According to PET-OMat-S+D3(BJ) (machine-learned potential), TlGeBiI6 (P312) has a G_Hill of 4.21 GPa, a Young's modulus E in the Hill approximation of 11.59 GPa, an elastic modulus C11 of 24.80 GPa, an elastic modulus C12 of 15.55 GPa, an elastic modulus C13 of 12.07 GPa and an elastic modulus C33 of 17.55 GPa.
At the evGW0@r2SCAN level, K2MnGeF6 (R-3) (+2% biaxial strain in the (0001) plane, other dimensions held) shows a calculated band-gap energy of 5.64 eV.
According to HSE06, ordered MgSe0.25S0.25Te0.5 (Aem2) has an E_form of -1.24 eV per atom.
At the r2SCAN+rVV10 level, ordered BeSiP1.5As0.5 (Pm) (P1 order with 50% unlike pairs) (remark: doubtful: the gap is so narrow that the bands may be inverted) shows an effective mass of electrons of 0.26 m_0.
At the HSE06 level, Co4Ni4N (I4/mmm) shows a density of states within about 0.2 eV of the Fermi energy of 0.367 states/eV per atom, a degree of spin polarisation around E_F of -38.47 % and a max. atomic spin moment m_s of 2.133 Bohr magnetons.
According to optPBE-vdW, CoCuAs (F-43m) has a bulk elastic modulus of 127 GPa.
According to AM05, SrS (Pm-3m) (at 4.5 GPa) has an effective mass of electrons of 0.31 m_0.
At the HSE06 level, Ga7NP3As3 (R3m) shows a calculated band-gap energy of 0.00 eV.